Computed values

With r²SCAN+rVV10, we obtain for Ca substituting for Lu in LuScCu2O2Se2 [P4mm] (1 in 4) a calculated widest gap in the density of states around EF of 1.488 eV and a calculated E_gap (HOMO-LUMO) of 0.000 eV. Calculations on Li_Mo (site 1 of 2) in α-NiMoO₄ [C2/m] (1/4 substitution) with HSE06 (remark: doubtful: the cells may be in different spin or electronic states, so their differences needn't come from the stated change) yield a calculated widest gap in the density of states around EF of 2.246 eV, a calculated E_gap (HOMO-LUMO) of 2.246 eV and a total spin moment per cell of 5 μ_B. In the lab, undoped NiMoO4 (C2/m) shows a band gap of 2.0 eV.